First-principles data

Q: What does PBEsol + Landauer transport give for Ni substituting for Al at the Σ5 (310)[001] symmetric tilt grain boundary in CsCl-type RuAl (1.18 solute atoms per nm²) (remark: the same calculation in r2SCAN missed its lab check on pure metals' clean boundaries; what a magnetic solute adds depends strongly on the functional; the functionals differ on the solute's moment; may not be converged; its magnetic state is unsure)?
A: The spin-up resistance-area product is 4.54 fΩ m² and the AR_↓ is 4.54 fΩ m².

Task: estimate the ωB97M-V//ωB97X-D3(BJ) result for the reaction SiH(NSi2H6)⁺(g) → Si(NSi2H6)(g) + H⁺(g) (remark: not checked against measurements).
Answer: dissociation energy (T = 0 K) 8.53 eV

Task: estimate the r2SCAN+rVV10//rev-vdW-DF2 result for adsorbed CH3CC on Ni(111) (remark: the same calculation in rev-vdW-DF2 missed its lab check).
Answer: E_form using CH4 gas and H2 gas as references 3.30 eV

Task: estimate the HSE06 ΔSCF on r2SCAN+rVV10 geometries result for a C atom (bonded to 3 H and N; one of 2 alike) of intact adsorbed HNMe2 on amorphous InGaZnO4 surface at a coverage of 6.9 OH per nm² (coverage = 0.86/nm2) (remark: not checked against measurements; one small patch, and a learned potential made the glass; the surface is metastable, as it has a lower form).
Answer: core-level C 1s binding-energy shift (relative to C bonded to 3 H and N in gaseous HNMe2) -0.34 eV